Calculated properties

When AuAlAsCl (R3m) is calculated with SevenNet-0 (machine-learned potential) (remark: without LO-TO splitting), the highest zone-center phonon is 370 cm⁻¹.

We ran DFT (PBE) on CaAl2Si2 (P-3m1) (remark: without LO-TO splitting) and found that its highest zone-center phonon is 373 cm⁻¹.

We ran DFT (PBEsol) on RhCo (P-6m2) (remark: without LO-TO splitting) and found that its highest zone-center phonon is 281 cm⁻¹.

When Sn2HfS6 (P-3m1) is calculated with PBE+D3(BJ) (remark: without LO-TO splitting), the highest zone-center phonon is 358 cm⁻¹.